Simulation summary

We ran r2SCAN+rVV10 on the ligand transfer F* + AlCl3 → Cl* + AlFCl2, which hands Cl to a top Si atom (originally bonded to 3 N and 1 F) on β-Si₃N₄(0001) surface terminated with 6.0 F and 6.0 NH per nm² (1.50 nm^2 surface supercell) (remark: the saddle covers only part of the step; the saddle may be that of another motion) and found that its zero-point correction to the activation barrier (from the adsorbed state) is -0.02 eV and its zero-point correction to the transition-state energy (relative to the separated reactants) is 0.01 eV. When Hf on Ge's site next to a vacancy of Ge in rutile GeO2 [P42/mnm] (in the lowest form on its migration path) is calculated with PBEsol (remark: a rival form or path lies close; not checked against measurements), the lowest principal value of the elastic dipole (positive if it expands the crystal) (charge -4, Fermi level at the valence band top) is 18.7 eV, the middle principal value of the elastic dipole (positive if it expands the crystal) (charge -4, Fermi level at the valence band top) is 28.4 eV and the highest principal value of the elastic dipole (positive if it expands the crystal) (charge -4, Fermi level at the valence band top) is 32.2 eV. When the Au(001)/P4mm-PbTiO₃(001)/Au(001) junction in short circuit (film thickness 17 cation layers, ending in PbO, Au (fcc) electrodes matched to the film's in-plane lattice, ideal abrupt monodomain model) is calculated with r2SCAN+rVV10 (remark: this method missed its lab check; the electrode is strained by up to 5.7%; includes any change in the interface's bonding), the change in the electron barrier on polarization switching (pointing away from the electrode minus toward it) is 1.12 eV and the effective screening length is 0.075 Å. We ran r2SCAN on r2SCAN+rVV10 geometries on the reaction Si-C + CH3OH → Si-OCH3 + H-C of one molecule with one Si-C bond in organosilicate glass (SiCOH) with CH2 as a quarter of its bridges (modelled as Si32C16O48H32) (at the bond with the lowest transition state found) (remark: barely checked against measurements; the glass is a bond-switching model; probably about 0.2 eV too low, to judge by coupled cluster on molecules) and found that its activation barrier (from the molecule's lowest state beside the bond) is 1.76 eV. When the reaction CH2CCH* → CH2C* + CH* on Al/Ru-terminated RuAl(110) is calculated with r2SCAN+rVV10//rev-vdW-DF2 (remark: the same calculation in rev-vdW-DF2 missed its lab check; the slab's lower magnetic state isn't used), the activation barrier from the adsorbed reactant is 0.91 eV. We ran LAK on r2SCAN geometries on an O atom (bonded to 2 In and 1 Ga at 1.83 to 2.26 Å) in amorphous indium gallium oxide with an atomic In:Ga ratio of 2:1 (sample 7, generated by quenching, no defect introduced) (remark: such values missed their lab check; a learned potential made the glass) and found that its quadrupole coupling C_Q of ¹⁷O is 3.77 MHz. When substitutional Re on the Ti site (Re_Ti) in rutile (TiO₂) (charge 0, spin 3/2, about D2h symmetry, nucleus: Ti with 6 O at 1.92 to 2.00 Å, 2.99 Å from the atom with the most spin, mean of 2 alike) is calculated with HSE06 (remark: not checked against measurements; the sign means little, as η is near 1), the quadrupole coupling eQVzz/h of ⁴⁷Ti is -16.3 MHz and the field-gradient asymmetry η is 0.98. When single Pb atom on unsupported 1H-phase WSe₂ monolayer with one substitutional O at an upper-face Se site is calculated with HSE06+rVV10 on r2SCAN+rVV10 geometries (remark: the same calculation in r2SCAN+rVV10 missed its lab check), the binding energy (at its deepest site, against the free atom, positive if bound) is 1.11 eV, the energy relative to the free atom (at the transition state for passing through) is 4.45 eV, the energy relative to an adatom on the pristine sheet (at its deepest site) is -0.16 eV and the energy relative to an adatom on the pristine sheet (at the transition state for passing through) is 5.40 eV. When one N atom captured by the C monovacancy in NbC [Fm3̄m] is calculated with r2SCAN (remark: not checked against measurements), the log10 of the vacancies per host atom needed to trap half of the N (100 °C) is -65.1, the log10 of the vacancies per host atom needed to trap half of the N (400 °C) is -35.6 and the log10 of the vacancies per host atom needed to trap half of the N (800 °C) is -21.9. We ran r2SCAN on HSE06 geometries on Be on Si's site in 3C-SiC [F-43m] (3C polytype, charge 0, spin 1, about C2v symmetry, nucleus: Si with 4 C at 1.87 to 1.90 Å, 1.87 Å from the atom with the most spin, mean of 2 alike) (remark: the isotropic part lacks core polarization) and found that its isotropic ²⁹Si hyperfine coupling a is 10.2 MHz and its axial ²⁹Si hyperfine coupling b (A∥ = a + 2b) is -0.76 MHz. We ran PBEsol on rescaled r2SCAN geometries on off-center O_Ir paired with off-center S_Ir in Ir [Fm3̄m] (108 atoms in the defect-free supercell) (remark: the same calculation in r2SCAN missed its lab check on indium's pairs in Cu and Ag; may include binding to the vacancies beside the guests; the two sharing one site, which wasn't tried, may be lower) and found that its binding energy (of the most stable configuration found, positive if they attract) is 0.935 eV. We ran r2SCAN on HSE06 geometries on substitutional Co on the Hf site (Co_Hf) in HfZrO₄ [Pc] (polar o-phase, alternating Hf and Zr (001) layers, charge state -3, total spin S = 1, near-C1 point symmetry) and found that its net spin on all the Co atoms is 2.02 electrons, its net spin on all the Hf atoms is -0.01 electrons, its net spin on all the O atoms is 0.06 electrons and its net spin on all the Zr atoms is -0.08 electrons.